DFT results

Task: estimate the transition-state theory on optB88-vdW//r2SCAN+rVV10 result for the reaction HfI4 → HfI3* + I* at a full inhibitor layer of trimethoxy(propyl)silane (bound by Si(nPr)(OMe)3 → SiC6H15O3* + ½ H2; 1.9 per nm²), less one molecule per cell, on clean Ru(0001) surface (1.57 nm² cell, gas at 10 Pa) (remark: not checked against measurements; an unconfirmed saddle; the product can fall back, so it assumes a further step that takes 1 s; with estimated vibrations).
Answer: log10 of the net rate per site in s⁻¹ at 150 °C, ignoring competing reactions -2.3, log10 of the net rate per site in s⁻¹ at 250 °C, ignoring competing reactions -1.8 and log10 of the net rate per site in s⁻¹ at 350 °C, ignoring competing reactions -1.4